Calculated properties

An arsenic-on-silicon substitution (As(Si)) in 4H-SiC (ground-state configuration in each charge state) was studied in HSE (remark: not checked against measurements), where its relaxation volume (charge +1, Fermi level at the valence band top) equals 1.9 Å³, its relaxation volume (charge +1, Fermi level at the conduction band bottom) equals 2.2 Å³, its slope of the formation energy with tensile biaxial strain in the (001) plane (charge +1, Fermi level at the valence band top) equals -81 meV/% and its slope of the formation energy with tensile strain under uniaxial stress along [100] (charge +1, Fermi level at the valence band top) equals -32 meV/%.
Within DD-r2SCAN, a carbon interstitial defect next to substitutional gallium (C(i)–Ga(Si)) in diamond cubic Si in Fd-3m (ground-state configuration in each charge state) is found to have a relaxation volume (charge -1, Fermi level at the valence band top) of 9.9 Å³, a relaxation volume (charge -1, Fermi level at the conduction band bottom) of 12.6 Å³, a slope of the formation energy with tensile biaxial strain in the (001) plane (charge -1, Fermi level at the valence band top, minimum over orientations) of -170 meV/%, a slope of the formation energy with tensile biaxial strain in the (001) plane (charge -1, Fermi level at the valence band top, maximum over orientations) of 108 meV/%, a slope of the formation energy with tensile strain under uniaxial stress along [110] (charge -1, Fermi level at the valence band top, minimum over orientations) of -117 meV/% and a slope of the formation energy with tensile strain under uniaxial stress along [110] (charge -1, Fermi level at the valence band top, maximum over orientations) of 111 meV/%.
Within DD-r2SCAN, C on O's site in HfO2 in Pca21 (in its lowest form at each charge) (remark: not checked against measurements) is found to have a relaxation volume (charge +1, Fermi level at the valence band top) of 3.5 Å³ and a relaxation volume (charge +1, Fermi level at the conduction band bottom) of 5.3 Å³.